First-principles data

With rev-vdW-DF2//r2SCAN+rVV10, we obtain for the reaction O-Fe(C5H5)* + HCOOH → O-Fe(O2CH)* + CpH (co-reactant's ligand exchange; following O-H* + FeCp2 → O-Fe(C5H5)* + CpH; the grafted Fe is bonded to one O and one OH of the surface) on hydroxylated (101) surface of α-cristobalite SiO2, 4.9 OH nm⁻², all single silanols (1.63 nm² cell) (remark: r2SCAN+rVV10 missed its lab check on barriers) an activation barrier from the adsorbed state of 0.29 eV, a saddle-point energy relative to the separated reactants of -0.44 eV, a barrier for the back reaction of the adsorbed products of 0.43 eV and an overall kinetic barrier for reaction and desorption (largest cumulative climb between any state and a later one) of 0.73 eV.